Calculations on HgCd2SSe2 [Imm2] with PET-OMAD-S (machine-learned potential) yield a min. optical phonon freq. at Γ (imag. as negative) of 27.12 1/cm.
With PET-OMat-S (machine-learned potential), we obtain for AgCo [P-6m2] a min. optical phonon freq. at Γ (imag. as negative) of 84.42 1/cm.
With SevenNet-0 (machine-learned potential), we obtain for VMnAlB2 [Amm2] a min. optical phonon freq. at Γ (imag. as negative) of 142.6 1/cm.
With PET-OMat-S+D3(BJ) (machine-learned potential), we obtain for Al2GaAs2Sb [P3m1] a min. optical phonon freq. at Γ (imag. as negative) of 46.64 1/cm.